| Crystal | Space group | System | Method | Remark | Result |
|---|---|---|---|---|---|
| Ca2Pt3Sb | R-3m | neutral Ca on the Sb site, pure-element reservoirs, 24-atom supercell | HSE | doubtful: it includes the strain energy of another functional's geometry | formation energy 1.75 eV |
| ordered In0.125Ga0.25Al0.625N | C222 | neutral Al on the Ga site, 32-atom simulation cell | N12 | - | median optical excitation energy 7.771 eV |
| C4N2H12Cl | P21/c | - | revM11 | - | theoretical E_gap 11.13 eV |
| AuGaTiZn | Pmmm | neutral Zn on the Ga site, 32-atom simulation cell | GGA-PBEsol | - | density of states within about 0.4 eV of the Fermi energy 0.625 states/eV per atom |